- Y2HgZrO6 (P2_1/c, No. 14): GGA-PBE theoretical density 6.163 g/cc, ⟨dNN⟩ 2.101 Å, lattice constant a 10.07 Å, b-axis lattice constant 5.263 Å, c 5.755 Å, lattice parameter β (conventional cell) 91.75 degrees
- LaV12B6 (R-3m, No. 166): GGA-PBE lattice constant a 10.13 Å, c 7.922 Å
- HfNbCN (P4/mmm, No. 123): GGA-PBEsol E_form -1.28 eV/atom
- Fe4N (Pm-3m, No. 221): PET-OMat-S (machine-learned potential) (remark: without LO-TO splitting) highest phonon wavenumber at q = 0 (without LO–TO splitting) 588 cm-1
- C2Si5 (Imma, No. 74): GGA-PBE theoretical density 2.045 g/cc, ⟨dNN⟩ 1.884 Å, lattice constant a 3.904 Å, b-axis lattice constant 24.01 Å, c 5.700 Å, mean C-site bond distance (CN = 4) 2.333 Å
- TaVMoO8 (Cm, No. 8), uniaxial [001] strain of +2%: GGA-PBEsol harmonic mean of the directional hole effective masses 2.374 m₀, ΔE vs. the undeformed cell 1.969 meV atom⁻¹, uniaxial stress (+ tensile, − compressive) 2.239 GPa
- WMo3N4 (P2/m), +2.4% biaxial strain in the (010) plane: r2SCAN meta-GGA mean density of states in a window of roughly ±0.2 eV centred on EF 0.488 states/eV per atom, ΔE vs. the undeformed cell 26.97 meV atom⁻¹, average in-plane stress (σxx + σyy)/2 (tensile > 0) 17.41 GPa
- BaSrTi2O6 (Fm-3m, No. 225): HSE06 hybrid DFT calculated Eg 3.18 eV [expt.: Ba0.5Sr0.5TiO3 (alloy, Pm-3m): optical gap 3.96 eV (film)]
- ZrHfTi2O8 (P-1): GGA-PBE harmonic mean of the directional hole effective masses 2.846 m₀
- LaFe2AsN (Cmcm), +1% biaxial strain in the (100) plane: DFT-LDA mean density of states in a window of roughly ±0.2 eV centred on EF 0.595 states/eV per atom
- CdCoO2 (Pmc2_1, No. 26), ferromagnetic configuration: GGA-PBE total magnetic moment per atom 0.76 μB per atom
- MoWS4 (P-6m2, No. 187), (0001) in-plane biaxial strain of +1%, no out-of-plane cell relaxation: PET-OMat-S+D3(BJ) (machine-learned potential) lowest Γ-point phonon frequency excluding acoustic modes (imaginary reported as negative) 25.01 cm-1